First-principles data

crystal  space group  case  functional  remark  result  expt.
barium aluminum tantalate  Fm-3m  -  HSE06 hybrid DFT  -  ρ_calc 7.630 g cm⁻³; avg. NN distance r_NN 2.146 Å; unit-cell parameter a 7.957 Å; ⟨d_NN⟩ (Ta site, 6-fold coordination) 2.003 Å  -
InAgRb2Br4  P2/m  -  r2SCAN meta-GGA  -  ρ_calc 4.188 g cm⁻³; avg. NN distance r_NN 3.091 Å; unit-cell parameter a 7.799 Å; length of lattice vector b 4.753 Å; length of lattice vector c 8.108 Å; β (conventional cell) 109.8 °  -
In6Te3Se2S  P1  -  r2SCAN+D3(BJ)  -  ρ_calc 5.883 g cm⁻³; avg. NN distance r_NN 2.698 Å; unit-cell parameter a 6.590 Å; length of lattice vector b 6.715 Å; length of lattice vector c 8.648 Å; average distance d_avg from Se to the 3 nearest atoms 2.706 Å  -
Zn2Ti3Hf  P-3m1  -  GGA-PBEsol  -  ρ_calc 7.668 g cm⁻³; avg. NN distance r_NN 2.666 Å; unit-cell parameter a 4.512 Å; length of lattice vector c 5.562 Å; ⟨d_NN⟩ (Zn site, 11-fold coordination) 2.828 Å  -
GaTaZr  P4/nmm  -  r2SCAN meta-GGA  -  ρ_calc 9.975 g cm⁻³; avg. NN distance r_NN 2.789 Å; unit-cell parameter a 3.885 Å; length of lattice vector c 7.540 Å; ⟨d_NN⟩ (Zr site, 9-fold coordination) 3.038 Å  -
CaSrGe2  Amm2  -  r2SCAN meta-GGA  -  ρ_calc 4.229 g cm⁻³; avg. NN distance r_NN 2.895 Å; average distance d_avg from Sr to the 15 nearest atoms 3.623 Å; average distance d_avg from Ca to the 15 nearest atoms 3.609 Å  -
ScCu4Cd  F-43m  +2.4% biaxial strain in the (110) plane  r2SCAN meta-GGA  -  ρ_calc 7.752 g cm⁻³; avg. NN distance r_NN 2.603 Å; smallest first-neighbour distance of copper 2.425 Å; maximum distance from Cu to its first-shell neighbors 2.540 Å; (110) out-of-plane strain -1.624 %  -
InAcLi2Se3S  Cm  -  r2SCAN meta-GGA  -  ρ_calc 5.287 g cm⁻³; avg. NN distance r_NN 2.592 Å; unit-cell parameter a 8.012 Å; length of lattice vector b 9.983 Å; length of lattice vector c 6.321 Å; β (conventional cell) 129.1 °  -
AgV3Hf2  R-3m  -  r2SCAN meta-GGA  -  ρ_calc 10.24 g cm⁻³; avg. NN distance r_NN 2.715 Å; unit-cell parameter a 5.087 Å; length of lattice vector c 13.40 Å; ⟨d_NN⟩ (Ag site, 12-fold coordination) 2.833 Å  -
Al2CaTe2Se2  Pnc2  -  r2SCAN meta-GGA  -  ρ_calc 4.167 g cm⁻³; avg. NN distance r_NN 2.573 Å; unit-cell parameter a 6.441 Å; length of lattice vector b 8.045 Å; length of lattice vector c 7.802 Å; ⟨d_NN⟩ (Ca site, 8-fold coordination) 3.339 Å  -
AlZr2Zn3Ir6  Immm  -  r2SCAN meta-GGA  -  ρ_calc 14.48 g cm⁻³; avg. NN distance r_NN 2.618 Å; unit-cell parameter a 4.387 Å; length of lattice vector b 6.230 Å; length of lattice vector c 13.08 Å; average distance d_avg from Al to the 8 nearest atoms 2.587 Å  -
AlB2-type ScB2  P6/mmm  -  GGA-PBEsol  -  ρ_calc 3.750 g cm⁻³; avg. NN distance r_NN 2.039 Å; unit-cell parameter a 3.126 Å; length of lattice vector c 3.484 Å; ⟨d_NN⟩ (Sc site, 12-fold coordination) 2.508 Å  density = 3.667 g/cm³ (X-ray density), a = 3.146, c = 3.517 Å (AlB2 type)
Al2Mg6La  P4/mmm  -  r2SCAN meta-GGA  -  ρ_calc 2.665 g cm⁻³; avg. NN distance r_NN 2.894 Å; unit-cell parameter a 4.561 Å; length of lattice vector c 10.14 Å; ⟨d_NN⟩ (La site, 16-fold coordination) 3.576 Å  -
Sc4TiVCo6  C2/m  -  r2SCAN meta-GGA  doubtful  ρ_calc 6.022 g cm⁻³; avg. NN distance r_NN 2.575 Å; unit-cell parameter a 8.716 Å; length of lattice vector b 6.129 Å; length of lattice vector c 6.882 Å; β (conventional cell) 108.5 °  -
Ga3Ti2B  Imm2  -  r2SCAN meta-GGA  -  ρ_calc 6.195 g cm⁻³; avg. NN distance r_NN 2.308 Å; unit-cell parameter a 3.780 Å; length of lattice vector b 6.815 Å; length of lattice vector c 6.570 Å; average distance d_avg from B to the 3 nearest atoms 2.068 Å  -
AlN  P63/mmc  -  r2SCAN meta-GGA  -  ρ_calc 4.045 g cm⁻³; avg. NN distance r_NN 2.035 Å; unit-cell parameter a 2.833 Å; length of lattice vector c 4.841 Å; ⟨d_NN⟩ (N site, 6-fold coordination) 2.035 Å  AlN (point group 6mm, P63mc): density = 3.26 g/cm³
MoWV2Ta2  P4mm  -  r2SCAN meta-GGA  -  ρ_calc 13.17 g cm⁻³; avg. NN distance r_NN 2.685 Å; unit-cell parameter a 3.140 Å; length of lattice vector c 9.512 Å; ⟨d_NN⟩ (Mo site, 14-fold coordination) 2.899 Å  -
Au2NiF8  C2/m  -  r2SCAN+rVV10  -  ρ_calc 6.907 g cm⁻³; avg. NN distance r_NN 1.936 Å; unit-cell parameter a 8.814 Å; length of lattice vector b 6.388 Å; length of lattice vector c 5.279 Å; β (conventional cell) 102.0 °  -
Ga2InBP3Sb  Amm2  -  HSE06 hybrid DFT  -  ρ_calc 4.733 g cm⁻³; avg. NN distance r_NN 2.225 Å; unit-cell parameter a 3.895 Å; length of lattice vector b 7.818 Å; length of lattice vector c 11.05 Å; average distance d_avg from In to the 4 nearest atoms 2.515 Å  -
SnCdSr4P2As2  Pm  -  r2SCAN meta-GGA  -  ρ_calc 4.341 g cm⁻³; avg. NN distance r_NN 2.747 Å; unit-cell parameter a 7.787 Å; length of lattice vector b 4.328 Å; length of lattice vector c 9.607 Å; β (conventional cell) 110.4 °  -
Cs5HBr4  I4/m  -  r2SCAN meta-GGA  -  ρ_calc 3.532 g cm⁻³; avg. NN distance r_NN 3.463 Å; unit-cell parameter a 11.32 Å; length of lattice vector c 7.230 Å; average distance d_avg from Cs to the 6 nearest atoms 3.596 Å  -
Cs2SeF2Br3Cl  Fmm2  -  r2SCAN meta-GGA  -  ρ_calc 3.773 g cm⁻³; avg. NN distance r_NN 2.595 Å; unit-cell parameter a 10.33 Å; length of lattice vector b 10.50 Å; length of lattice vector c 10.69 Å; average Cl nearest-neighbor distance 2.444 Å  -
POCl  P4/nmm  -  HSE06+D3  -  ρ_calc 3.132 g cm⁻³; avg. NN distance r_NN 2.225 Å; unit-cell parameter a 3.341 Å; length of lattice vector c 7.829 Å; ⟨d_NN⟩ (P site, 4-fold coordination) 1.970 Å  -
hcp platinum  -  -  r2SCAN meta-GGA  -  ρ_calc 21.02 g cm⁻³; avg. NN distance r_NN 2.733 Å; unit-cell parameter a 2.733 Å; length of lattice vector c 4.763 Å; ⟨d_NN⟩ (Pt site, 12-fold coordination) 2.795 Å  Pt (cubic, Fm-3m): density = 21.45 g/cm³ (293 K)
Pt5Fe4  I4/mmm  -  GGA-PBEsol  -  ρ_calc 16.20 g cm⁻³; avg. NN distance r_NN 2.615 Å; unit-cell parameter a 8.038 Å; length of lattice vector c 3.805 Å; ⟨d_NN⟩ (Pt site, 12-fold coordination) 2.697 Å  -
Sn2BaI6  R-3m  -  r2SCAN+rVV10  -  ρ_calc 4.769 g cm⁻³; avg. NN distance r_NN 3.273 Å; unit-cell parameter a 4.666 Å; length of lattice vector c 62.93 Å; ⟨d_NN⟩ (Sn site, 6-fold coordination) 3.215 Å  -
TiGe  P4/mmm  -  r2SCAN meta-GGA  -  ρ_calc 6.380 g cm⁻³; avg. NN distance r_NN 2.783 Å; unit-cell parameter a 2.868 Å; length of lattice vector c 3.812 Å; ⟨d_NN⟩ (Ge site, 12-fold coordination) 2.812 Å  TiGe (orthorhombic, Pmm2): density = 5.86 g/cm³
In3LiSc3Si2  P-62m  -  r2SCAN meta-GGA  -  ρ_calc 5.172 g cm⁻³; avg. NN distance r_NN 2.768 Å; unit-cell parameter a 7.137 Å; length of lattice vector c 3.948 Å; ⟨d_NN⟩ (Li site, 9-fold coordination) 2.764 Å  -
Ni4InSb  C2/m  -  r2SCAN meta-GGA  -  ρ_calc 9.574 g cm⁻³; avg. NN distance r_NN 2.612 Å; unit-cell parameter a 4.551 Å; length of lattice vector b 7.903 Å; length of lattice vector c 4.546 Å; β (conventional cell) 90.42 °  -
potassium hexafluoroiodate  R-3  -  r2SCAN meta-GGA  -  ρ_calc 3.724 g cm⁻³; avg. NN distance r_NN 2.106 Å; unit-cell parameter a 7.552 Å; length of lattice vector c 7.582 Å; ⟨d_NN⟩ (K site, 12-fold coordination) 2.945 Å  -
BePbSn2Te4  P2/m  -  r2SCAN meta-GGA  -  ρ_calc 6.664 g cm⁻³; avg. NN distance r_NN 2.916 Å; unit-cell parameter a 7.459 Å; length of lattice vector b 4.439 Å; length of lattice vector c 7.654 Å; β (conventional cell) 108.6 °  -
YRbSe2  R-3m  -  r2SCAN meta-GGA  -  ρ_calc 4.491 g cm⁻³; avg. NN distance r_NN 3.029 Å; unit-cell parameter a 4.225 Å; length of lattice vector c 23.85 Å; ⟨d_NN⟩ (Y site, 6-fold coordination) 2.894 Å  -